Simulation summary

the gas-phase reaction SiCl(CH3)3 + SiH(OSiH3)3 → Si(CH3)3(Si(OSiH3)3) + HCl (second reactant: a molecular model of a hydride; surface modeled: silica) was studied in transition-state theory with Eckart tunneling on ωB97M-V//ωB97X-D3(BJ) (remark: not checked against measurements), where its log10 of the per-collision reaction probability at 100 °C in the high-pressure limit equals -37.7, its log10 of the per-collision reaction probability at 200 °C in the high-pressure limit equals -30.8, its log10 of the per-collision reaction probability at 300 °C in the high-pressure limit equals -26.3 and its log10 of the per-collision reaction probability at 400 °C in the high-pressure limit equals -23.1.

the gas-phase silylation ScCp3 + SiH4 → Sc(SiH3)Cp2 + CpH was studied in transition-state theory with Eckart tunneling on ωB97M-V//ωB97X-D3(BJ) (remark: not checked against measurements), where its log10 of the per-collision reaction probability at 100 °C in the high-pressure limit equals -20.0, its log10 of the per-collision reaction probability at 200 °C in the high-pressure limit equals -16.6, its log10 of the per-collision reaction probability at 300 °C in the high-pressure limit equals -14.4 and its log10 of the per-collision reaction probability at 400 °C in the high-pressure limit equals -12.8.

the gas-phase reaction Hf(CH3)2Cp2 + Si(OH)(OSiH3)3 → Hf(OSi(OSiH3)3)(CH3)2Cp + CpH (second reactant: a molecular model of a lone silanol; surface modeled: silica) was studied in transition-state theory with Eckart tunneling on ωB97M-V//ωB97X-D3(BJ) (remark: not checked against measurements; part of the path wasn't followed, so the barrier may be higher), where its log10 of the per-collision reaction probability at 100 °C in the high-pressure limit equals -15.5, its log10 of the per-collision reaction probability at 200 °C in the high-pressure limit equals -14.1, its log10 of the per-collision reaction probability at 300 °C in the high-pressure limit equals -13.1 and its log10 of the per-collision reaction probability at 400 °C in the high-pressure limit equals -12.4.

The reaction MoCl5 → MoCl4* + Cl* at a full inhibitor layer of trimethoxy(propyl)silane (bound by Si(nPr)(OMe)3 → SiC5H13O2* + CH2O* + ½ H2; 2.0 per nm²) on bare (110) face of molybdenum (1.54 nm² supercell, gas pressure 10 Pa) was studied in transition-state theory on optB88-vdW//r2SCAN+rVV10 (remark: not checked against measurements; an upper limit; the inhibitors move aside, over an unknown barrier; with estimated vibrations), where its lg of the reactive collision probability at the surface at 400 °C equals 0.0.

Within transition-state theory with Eckart tunneling on ωB97M-V//ωB97X-D3(BJ), the gas-phase oxidative addition Pt(CH3)2(cod) + Si2H6 → Pt(SiH3)2(CH3)2(cod) (cod: 1,5-cyclooctadiene) (remark: this method missed its lab check on rates; may be far slower at low pressure) is found to have a log10 of the per-collision reaction probability at 100 °C in the high-pressure limit of -16.4, a log10 of the per-collision reaction probability at 200 °C in the high-pressure limit of -14.3, a log10 of the per-collision reaction probability at 300 °C in the high-pressure limit of -12.9 and a log10 of the per-collision reaction probability at 400 °C in the high-pressure limit of -11.9.

Within transition-state theory on ωB97M-V//r2SCAN+rVV10, the reaction [C4H9S]* + Hf(NMe2)4 → NMe2* + [C4H9S]Hf(NMe2)3 (Hf(NMe2)4 = tetrakis(dimethylamido)hafnium) at a full inhibitor layer of butanethiol (bound by BuSH + OH* → C4H9S* + H2O; 3.0 per nm²) on hydroxylated monoclinic ZrO2 (-111) surface with a bridging OH density of 4.5 nm⁻² (1.33 nm² supercell, gas pressure 10 Pa) (remark: not checked against measurements; no saddle was found; the products lie above the transition state; with estimated vibrations) is found to have a lg of the reactive collision probability at the surface at 250 °C of -7.9.

the insertion SiBr4(g) + SiCl2(g) → SiBr3SiBrCl2(g) was studied in transition-state theory with Eckart tunneling on ωB97M-V//ωB97X-D3(BJ) (remark: this method missed its lab check on rates; may be far slower at low pressure), where its log10 of the per-collision reaction probability at 100 °C in the high-pressure limit equals -11.9, its log10 of the per-collision reaction probability at 200 °C in the high-pressure limit equals -10.6, its log10 of the per-collision reaction probability at 300 °C in the high-pressure limit equals -9.7 and its log10 of the per-collision reaction probability at 400 °C in the high-pressure limit equals -9.0.

Within transition-state theory on optB88-vdW//r2SCAN+rVV10, the reaction N-H* + SiHCl3 → N-SiHCl2* + HCl on a-Si3N4 surface bearing 4.3 NH2 groups and 4.3 NH groups per nm² (1.16 nm² supercell, gas pressure 10 Pa) (remark: r2SCAN+rVV10 missed its lab check on sticking probabilities; its edge-sharing tetrahedra may be unusually reactive; one patch of a glass that a learned potential made; the slab has a lower form) is found to have a lg of the reactive collision probability at the surface at 250 °C of -1.5.

Within transition-state theory with Eckart tunneling on ωB97M-V//ωB97X-D3(BJ), the gas-phase protolysis Ir(EtCp)(chd) + CH3OH → Ir(CH3O)(chd) + EtCpH (EtCpH: 1-ethylcyclopentadiene, chd: 1,3-cyclohexadiene) (remark: this method missed its lab check on rates; part of the path wasn't followed, so the barrier may be higher) is found to have a log10 of the per-collision reaction probability at 100 °C in the high-pressure limit of -26.4, a log10 of the per-collision reaction probability at 200 °C in the high-pressure limit of -22.0, a log10 of the per-collision reaction probability at 300 °C in the high-pressure limit of -19.1 and a log10 of the per-collision reaction probability at 400 °C in the high-pressure limit of -17.0.

the gas-phase oxidative addition Pt(CH3)2(cod) + H2O → PtH(CH3)2(cod)(OH) (cod: 1,5-cyclooctadiene) was studied in transition-state theory with Eckart tunneling on ωB97M-V//ωB97X-D3(BJ) (remark: this method missed its lab check on rates; may be far slower at low pressure), where its log10 of the per-collision reaction probability at 100 °C in the high-pressure limit equals -31.1, its log10 of the per-collision reaction probability at 200 °C in the high-pressure limit equals -25.5, its log10 of the per-collision reaction probability at 300 °C in the high-pressure limit equals -21.8 and its log10 of the per-collision reaction probability at 400 °C in the high-pressure limit equals -19.1.

the gas-phase reaction MoOF4 + Si(OOH)(OSiH3)3 → MoO(OOSi(OSiH3)3)F3 + HF (second reactant: a molecular model of a hydroperoxide; surface modeled: silica) was studied in transition-state theory with Eckart tunneling on ωB97M-V//ωB97X-D3(BJ) (remark: not checked against measurements; another of the model's groups binds in the highest saddle, which may lie too low), where its log10 of the per-collision reaction probability at 100 °C in the high-pressure limit equals -11.3, its log10 of the per-collision reaction probability at 200 °C in the high-pressure limit equals -10.5, its log10 of the per-collision reaction probability at 300 °C in the high-pressure limit equals -10.0 and its log10 of the per-collision reaction probability at 400 °C in the high-pressure limit equals -9.6.

Within transition-state theory on rev-vdW-DF2//r2SCAN+rVV10, the reaction O-H* + HfCp(OMe)3 → O-Hf(C5H5)(OMe)2* + MeOH (HfCp(OMe)3 = (cyclopentadienyl)trimethoxohafnium) on amorphous WO3 with 4.1 OH per nm² (a model of tungsten's native oxide) (1.46 nm² cell, gas at 10 Pa) (remark: this method missed its lab check on sticking probabilities; an upper limit; no saddle was found; one patch of a glass that a learned potential made) is found to have a lg of the reactive collision probability at the surface at 250 °C of 0.0.

Within transition-state theory on r2SCAN+rVV10, the reaction [C4H9S]* + Mo(MeCp)(CO)2(NO) → [C4H9S]Mo(MeCp)(CO)(NO)* + CO (Mo(MeCp)(CO)2(NO) = dicarbonyl(methylcyclopentadienyl)(nitrosyl)molybdenum) at a full inhibitor layer of butanethiol (bound by BuSH → C4H9S* + ½ H2; 5.6 per nm²) on TiN (100), bare (1.78 nm² supercell, gas pressure 10 Pa) (remark: not checked against measurements; from a constrained structure, not a true saddle; the reference layer relaxed to a lower form; with estimated vibrations) is found to have a lg of the reactive collision probability at the surface at 250 °C of -44.2.

Within transition-state theory with Eckart tunneling on ωB97M-V//ωB97X-D3(BJ), the gas-phase reaction HfCpCl3 + SiH3NHSiH3 → Hf(N(SiH3)2)Cl3 + CpH (second reactant: a molecular model of an imide bridge; surface modeled: silicon nitride) (remark: not checked against measurements; another of the model's groups binds in the highest saddle, which may lie too low) is found to have a log10 of the per-collision reaction probability at 100 °C in the high-pressure limit of -24.2, a log10 of the per-collision reaction probability at 200 °C in the high-pressure limit of -20.7, a log10 of the per-collision reaction probability at 300 °C in the high-pressure limit of -18.3 and a log10 of the per-collision reaction probability at 400 °C in the high-pressure limit of -16.6.

The reaction [C2H5O]* + Hf(NMe2)4 → NMe2* + [C2H5O]Hf(NMe2)3 (Hf(NMe2)4 = tetrakis(dimethylamido)hafnium) at a full inhibitor layer of ethanol (bound by EtOH + OH* → C2H5O* + H2O; 4.1 per nm²), less one molecule per cell, on amorphous TiO2 film surface with an areal OH density of 4.1/nm² (1.46 nm² supercell, gas pressure 10 Pa) was studied in transition-state theory on HSE06-D3(BJ)//r2SCAN+rVV10 (remark: not checked against measurements; a higher saddle may lie on the way; no saddle was found; one patch of a glass that a learned potential made; the products lie above the transition state; with estimated vibrations), where its lg of the reactive collision probability at the surface at 250 °C equals -1.2.

the gas-phase ligand exchange Ir(acac)(CO)2 + Al(C2H5)3 → Ir(C2H5)(CO)2 + Al(C2H5)2(acac) (acac: acetylacetonate) was studied in transition-state theory with Eckart tunneling on ωB97M-V//ωB97X-D3(BJ) (remark: not checked against measurements; overstated, as the saddle lies below the reactants), where its log10 of the per-collision reaction probability at 100 °C in the high-pressure limit equals -5.2, its log10 of the per-collision reaction probability at 200 °C in the high-pressure limit equals -5.6, its log10 of the per-collision reaction probability at 300 °C in the high-pressure limit equals -5.9 and its log10 of the per-collision reaction probability at 400 °C in the high-pressure limit equals -6.0.

Within transition-state theory on optB88-vdW//r2SCAN+rVV10, the reaction O-H* + Ru(EtCp)2 → O-Ru(EtCp)* + EtCpH (Ru(EtCp)2 = bis(ethylcyclopentadienyl)ruthenium) at a full inhibitor layer of 3-hexyne (bound by hexyne + H* → C6H11*; 2.5 per nm²), less one molecule per cell, on amorphous HfO2 film surface with an areal OH density of 6.7/nm² (1.19 nm² supercell, gas pressure 10 Pa) (remark: not checked against measurements; from a constrained structure, not a true saddle; one patch of a glass that a learned potential made; with estimated vibrations) is found to have a lg of the reactive collision probability at the surface at 250 °C of -16.0.

the gas-phase reaction between MoO2Br2 and HI yielding the addition product MoO(OH)Br2I was studied in transition-state theory with Eckart tunneling on ωB97M-V//ωB97X-D3(BJ) (remark: not checked against measurements; part of the path wasn't followed, so the barrier may be higher; may be far slower at low pressure), where its log10 of the per-collision reaction probability at 100 °C in the high-pressure limit equals -13.8, its log10 of the per-collision reaction probability at 200 °C in the high-pressure limit equals -11.8, its log10 of the per-collision reaction probability at 300 °C in the high-pressure limit equals -10.5 and its log10 of the per-collision reaction probability at 400 °C in the high-pressure limit equals -9.6.

the gas-phase reaction Hf(CH3)2Cp2 + Si(NH2)4 → Hf(NHSi(NH2)3)(CH3)Cp2 + CH4 (second reactant: a molecular model of an amino group; surface modeled: silicon nitride) was studied in transition-state theory with Eckart tunneling on ωB97M-V//ωB97X-D3(BJ) (remark: not checked against measurements), where its log10 of the per-collision reaction probability at 100 °C in the high-pressure limit equals -15.8, its log10 of the per-collision reaction probability at 200 °C in the high-pressure limit equals -14.1, its log10 of the per-collision reaction probability at 300 °C in the high-pressure limit equals -13.0 and its log10 of the per-collision reaction probability at 400 °C in the high-pressure limit equals -12.2.

the gas-phase reaction Si(CH3)2(N(CH3)2)2 + cyclo[NHSiH2NHSiH2] → Si(CH3)2(N(CH3)2)(NHSiH2NHSiH2N(CH3)2) (second reactant: a molecular model of a silazane ring of two Si; surface modeled: silicon nitride) was studied in transition-state theory with Eckart tunneling on ωB97M-V//ωB97X-D3(BJ) (remark: not checked against measurements; a structure keeps a stray imaginary mode), where its log10 of the per-collision reaction probability at 100 °C in the high-pressure limit equals -14.1, its log10 of the per-collision reaction probability at 200 °C in the high-pressure limit equals -12.8, its log10 of the per-collision reaction probability at 300 °C in the high-pressure limit equals -11.9 and its log10 of the per-collision reaction probability at 400 °C in the high-pressure limit equals -11.2.

the gas-phase reaction H2O + Si(OCH3)(OSiH3)3 → Si(OH)(OSiH3)3 + CH3OH (second reactant: a molecular model of a methoxy group; surface modeled: silica) was studied in transition-state theory with Eckart tunneling on ωB97M-V//ωB97X-D3(BJ) (remark: not checked against measurements), where its log10 of the per-collision reaction probability at 100 °C in the high-pressure limit equals -45.2, its log10 of the per-collision reaction probability at 200 °C in the high-pressure limit equals -36.8, its log10 of the per-collision reaction probability at 300 °C in the high-pressure limit equals -31.3 and its log10 of the per-collision reaction probability at 400 °C in the high-pressure limit equals -27.3.

Within transition-state theory with Eckart tunneling on ωB97M-V//ωB97X-D3(BJ), gas-phase silyl group transfer between Co(CH2CHCH2)(CO)3 and SiH4 producing Co(SiH3)(CO)3 and CH3CHCH2 (remark: not checked against measurements; part of the path wasn't followed, so the barrier may be higher) is found to have a log10 of the per-collision reaction probability at 100 °C in the high-pressure limit of -17.1, a log10 of the per-collision reaction probability at 200 °C in the high-pressure limit of -14.3, a log10 of the per-collision reaction probability at 300 °C in the high-pressure limit of -12.4 and a log10 of the per-collision reaction probability at 400 °C in the high-pressure limit of -11.1.

Within transition-state theory on rev-vdW-DF2//r2SCAN+rVV10, the reaction O-H* + HfCp(OMe)3 → O-Hf(C5H5)(OMe)2* + MeOH (HfCp(OMe)3 = (cyclopentadienyl)trimethoxohafnium) on amorphous MoO3 with 4.1 OH/nm² (model of the native oxide on Mo) (1.46 nm² supercell, gas pressure 10 Pa) (remark: this method missed its lab check on sticking probabilities; an upper limit; from a constrained structure, not a true saddle; one patch of a glass that a learned potential made; with estimated vibrations) is found to have a lg of the reactive collision probability at the surface at 250 °C of -0.8.

the gas-phase ligand exchange BBr3 + BH3 → BHBr2 + BH2Br was studied in transition-state theory with Eckart tunneling on ωB97M-V//ωB97X-D3(BJ) (remark: not checked against measurements; overstated, as the saddle lies below the reactants), where its log10 of the per-collision reaction probability at 100 °C in the high-pressure limit equals -2.5, its log10 of the per-collision reaction probability at 200 °C in the high-pressure limit equals -2.7, its log10 of the per-collision reaction probability at 300 °C in the high-pressure limit equals -2.9 and its log10 of the per-collision reaction probability at 400 °C in the high-pressure limit equals -3.0.

Within transition-state theory with Eckart tunneling on ωB97M-V//ωB97X-D3(BJ), the ligand redistribution VOCl3(g) + AlH3(g) → VH(O)Cl2(g) + AlH2Cl(g) (remark: not checked against measurements; in ωB97M-V at 300 °C it's limited by collisions, so only an upper bound; overstated, as the saddle lies below the reactants; the pair may be trapped as a complex) is found to have a log10 of the per-collision reaction probability at 100 °C in the high-pressure limit of 0.0, a log10 of the per-collision reaction probability at 200 °C in the high-pressure limit of 0.0, a log10 of the per-collision reaction probability at 300 °C in the high-pressure limit of -0.2 and a log10 of the per-collision reaction probability at 400 °C in the high-pressure limit of -0.5.

Within transition-state theory with Eckart tunneling on ωB97M-V//ωB97X-D3(BJ), the gas-phase protolysis RhCp(CO)2 + HI → RhI(CO)2 + CpH (remark: this method missed its lab check on rates) is found to have a log10 of the per-collision reaction probability at 100 °C in the high-pressure limit of -17.4, a log10 of the per-collision reaction probability at 200 °C in the high-pressure limit of -14.7, a log10 of the per-collision reaction probability at 300 °C in the high-pressure limit of -13.0 and a log10 of the per-collision reaction probability at 400 °C in the high-pressure limit of -11.7.

the gas-phase oxidative addition MoCp2 + CH4 → MoH(CH3)Cp2 was studied in transition-state theory with Eckart tunneling on ωB97M-V//ωB97X-D3(BJ) (remark: this method missed its lab check on rates; needs a change of spin, so may be far slower; may be far slower at low pressure), where its log10 per-collision reaction probability (singlet PES, HPL, 100 °C) equals -14.6, its log10 per-collision reaction probability (singlet PES, HPL, 200 °C) equals -12.6, its log10 per-collision reaction probability (singlet PES, HPL, 300 °C) equals -11.2 and its log10 per-collision reaction probability (singlet PES, HPL, 400 °C) equals -10.2.

the gas-phase ligand exchange IrF6 + Al(C2H5)3 → Ir(C2H5)F5 + Al(C2H5)2F was studied in transition-state theory with Eckart tunneling on ωB97M-V//ωB97X-D3(BJ) (remark: not checked against measurements; in ωB97M-V at 300 °C it's limited by collisions, so only an upper bound; overstated, as the saddle lies below the reactants; the pair may be trapped as a complex; strong spin-orbit coupling is left out), where its log10 of the per-collision reaction probability at 100 °C in the high-pressure limit equals 0.0, its log10 of the per-collision reaction probability at 200 °C in the high-pressure limit equals 0.0, its log10 of the per-collision reaction probability at 300 °C in the high-pressure limit equals 0.0 and its log10 of the per-collision reaction probability at 400 °C in the high-pressure limit equals 0.0.

the gas-phase ligand exchange Rh(CH2CHCH2)3 + Si2H6 → RhH(CH2CHCH2)2 + CH2CHCH2SiH2SiH3 was studied in transition-state theory with Eckart tunneling on ωB97M-V//ωB97X-D3(BJ) (remark: not checked against measurements; part of the path wasn't followed, so the barrier may be higher), where its log10 of the per-collision reaction probability at 100 °C in the high-pressure limit equals -19.3, its log10 of the per-collision reaction probability at 200 °C in the high-pressure limit equals -16.3, its log10 of the per-collision reaction probability at 300 °C in the high-pressure limit equals -14.4 and its log10 of the per-collision reaction probability at 400 °C in the high-pressure limit equals -13.1.

The reaction [C4H12NSi]* + Mo(PhEt)2 → [C4H12NSi]Mo(PhEt)* + PhEt (Mo(PhEt)2 = bis(ethylbenzene)molybdenum) at a full inhibitor layer of bis(dimethylamino)dimethylsilane (bound by SiMe2(NMe2)2 + H* → SiC4H12N* + C2H7N; 1.8 per nm²) on amorphous Al2O3 film surface with an areal OH density of 7.2/nm² (1.11 nm² supercell, gas pressure 10 Pa) was studied in transition-state theory on r2SCAN+rVV10 (remark: not checked against measurements; from a constrained structure, not a true saddle; one patch of a glass that a learned potential made; the slab has a lower form; with estimated vibrations), where its lg of the reactive collision probability at the surface at 250 °C equals -21.8.

Within transition-state theory with Eckart tunneling on ωB97M-V//ωB97X-D3(BJ), the gas-phase oxidative addition Ir(acac)(CO) + CH4 → IrH(acac)(CH3)(CO) (acac: acetylacetonate) (remark: this method missed its lab check on rates; in ωB97M-V at 300 °C it's limited by collisions, so only an upper bound; overstated, as the saddle lies below the reactants; may be far slower at low pressure) is found to have a log10 of the per-collision reaction probability at 100 °C in the high-pressure limit of 0.0, a log10 of the per-collision reaction probability at 200 °C in the high-pressure limit of 0.0, a log10 of the per-collision reaction probability at 300 °C in the high-pressure limit of 0.0 and a log10 of the per-collision reaction probability at 400 °C in the high-pressure limit of 0.0.

Within transition-state theory with Eckart tunneling on ωB97M-V//ωB97X-D3(BJ) (ωB97X-V for some structures), the gas-phase oxidative addition Ru(cymene) + H2O → RuH(cymene)(OH) (cymene: p-cymene) (remark: this method missed its lab check on rates; needs a change of spin, so may be far slower; may be far slower at low pressure) is found to have a log10 of the per-collision reaction efficiency for the triplet channel at 100 °C in the high-pressure limit of -9.6, a log10 of the per-collision reaction efficiency for the triplet channel at 200 °C in the high-pressure limit of -8.6, a log10 of the per-collision reaction efficiency for the triplet channel at 300 °C in the high-pressure limit of -7.9 and a log10 of the per-collision reaction efficiency for the triplet channel at 400 °C in the high-pressure limit of -7.3.